- Pb2AsI (space group R-3m, rhombohedral): PBEsol (remark: without LO-TO splitting) highest zone-center phonon 134 cm⁻¹
- ordered Ba0.5Ca0.5 (space group Cmmm, orthorhombic), keeping the BaSr lattice: HSE06 (remark: without LO-TO splitting) highest zone-center phonon 91 cm⁻¹